## O vacancy holding one H in amorphous In-Ga-Sn-Zn oxide (In:Ga:Sn:Zn = 2:1:1:2), charge +1, with H bonded to Zn at 1.74 Å, Ga at 1.80 Å, In at 2.11 Å, and 2.73 Å from the nearest O
r2SCAN results
remark: a learned potential made the glass; this method's wavenumbers just missed their lab check
wavenumber of the stiffest harmonic H mode: 1253 cm-1
H Bader charge: -0.49 e

## oxygen vacancy containing a single hydrogen atom, low-density amorphous InGaZnO4, 4.75 g/cc, one H–Ga bond (1.58 Å) and one H–In bond (2.21 Å), first O neighbour of H at 2.72 Å, defect in the -1 charge state
r2SCAN results
remark: a learned potential made the glass; this method's wavenumbers just missed their lab check
wavenumber of the stiffest harmonic H mode: 1842 cm-1
H Bader charge: -0.44 e

## an O vacancy holding one H in amorphous In-Sn-Zn oxide (In:Sn:Zn = 3:1:2), charge +1, with H bonded to In at 1.90 Å, In at 2.05 Å, and 2.67 Å from the nearest O
r2SCAN results
remark: a learned potential made the glass; this method's wavenumbers just missed their lab check
wavenumber of the stiffest harmonic H mode: 1329 cm-1
H Bader charge: -0.47 e

## hydrogen interstitial (H_i) in a-In-Ga-Zn-O with In:Ga:Zn = 3:1:2, one H–Zn bond (1.72 Å) and one H–In bond (1.82 Å), first O neighbour of H at 2.58 Å, defect in the -1 charge state
r2SCAN results
remark: a learned potential made the glass; this method's wavenumbers just missed their lab check
wavenumber of the stiffest harmonic H mode: 1667 cm-1
H Bader charge: -0.44 e

## interstitial hydrogen in amorphous indium gallium oxide (In:Ga = 1:5), one H–Ga bond (1.71 Å) and one H–In bond (1.80 Å), first O neighbour of H at 2.25 Å, defect in the -1 charge state
r2SCAN results
remark: a learned potential made the glass; this method's wavenumbers just missed their lab check
wavenumber of the stiffest harmonic H mode: 1773 cm-1
H Bader charge: -0.46 e

## interstitial H in amorphous In-Ga oxide (In:Ga = 1:1), charge -1, with H bonded to In at 1.83 Å, and 2.53 Å from the nearest O
r2SCAN results
remark: a learned potential made the glass; this method's wavenumbers just missed their lab check
wavenumber of the stiffest harmonic H mode: 1477 cm-1
H Bader charge: -0.47 e

## interstitial hydrogen in amorphous gallium zinc oxide (Ga:Zn = 5:1), charge state -1, H bonded to Ga (1.62 Å), closest O 2.43 Å away from H
r2SCAN results
remark: a learned potential made the glass; this method's wavenumbers just missed their lab check
wavenumber of the stiffest harmonic H mode: 1704 cm-1
H Bader charge: -0.47 e

## substitutional H on an O site in amorphous gallium zinc oxide (Ga/Zn = 1/1), one H–Ga bond (1.64 Å) and one H–Zn bond (1.72 Å), first O neighbour of H at 2.44 Å, defect in the -1 charge state
r2SCAN results
remark: a learned potential made the glass; this method's wavenumbers just missed their lab check
wavenumber of the stiffest harmonic H mode: 1786 cm-1
H Bader charge: -0.46 e

## substitutional hydrogen on an oxygen site, H_O, in amorphous indium gallium zinc oxide (In:Ga:Zn = 4:1:1), defect charge -1, H bridging two In at 1.86 and 1.89 Å, H to nearest O 2.33 Å
r2SCAN results
remark: a learned potential made the glass; this method's wavenumbers just missed their lab check
wavenumber of the stiffest harmonic H mode: 1459 cm-1
H Bader charge: -0.43 e

## substitutional hydrogen on an oxygen site, H_O, in amorphous indium gallium zinc oxide (In:Ga:Zn = 1:3:6), one H–Ga bond (1.59 Å) and one H–Zn bond (2.05 Å), first O neighbour of H at 2.51 Å, defect in the +1 charge state
r2SCAN results
remark: a learned potential made the glass; this method's wavenumbers just missed their lab check
wavenumber of the stiffest harmonic H mode: 1786 cm-1
H Bader charge: -0.45 e

## an O vacancy holding one H in amorphous In-Ga-Zn oxide (In:Ga:Zn = 3:1:1), charge -1, with H bonded to In at 1.86 Å, Ga at 2.04 Å, In at 2.11 Å, and 2.35 Å from the nearest O
r2SCAN results
remark: a learned potential made the glass; this method's wavenumbers just missed their lab check
wavenumber of the stiffest harmonic H mode: 1408 cm-1
H Bader charge: -0.48 e

## interstitial hydrogen in amorphous indium zinc oxide (In:Zn = 1:2), charge state -1, H–In bond 1.83 Å, H–Zn bonds 1.87 and 2.09 Å, shortest H–O distance 2.30 Å
r2SCAN results
remark: a learned potential made the glass; this method's wavenumbers just missed their lab check
wavenumber of the stiffest harmonic H mode: 1544 cm-1
H Bader charge: -0.45 e

## interstitial H in amorphous In-Ga-Zn oxide (In:Ga:Zn = 5:1:6), charge -1, with H bonded to Zn at 1.67 Å, Zn at 1.77 Å, and 2.50 Å from the nearest O
r2SCAN results
remark: a learned potential made the glass; this method's wavenumbers just missed their lab check
wavenumber of the stiffest harmonic H mode: 1448 cm-1
H Bader charge: -0.45 e

## hydrogen interstitial (H_i) in a-In-Ga-Zn-O with In:Ga:Zn = 1:3:2, charge state -1, H bonded to Ga (1.54 Å), closest O 2.44 Å away from H
r2SCAN results
remark: a learned potential made the glass; this method's wavenumbers just missed their lab check
wavenumber of the stiffest harmonic H mode: 1980 cm-1
H Bader charge: -0.40 e

## interstitial hydrogen in amorphous indium zinc oxide (In:Zn = 5:1), one H–In bond (1.77 Å) and one H–Zn bond (1.85 Å), first O neighbour of H at 2.27 Å, defect in the -1 charge state
r2SCAN results
remark: a learned potential made the glass; this method's wavenumbers just missed their lab check
wavenumber of the stiffest harmonic H mode: 1696 cm-1
H Bader charge: -0.40 e

## hydrogen interstitial (H_i) in a-In-Ga-Zn-O with In:Ga:Zn = 2:1:2, one H–Zn bond (1.83 Å) and one H–In bond (1.88 Å), first O neighbour of H at 2.54 Å, defect in the -1 charge state
r2SCAN results
remark: a learned potential made the glass; this method's wavenumbers just missed their lab check
wavenumber of the stiffest harmonic H mode: 1379 cm-1
H Bader charge: -0.43 e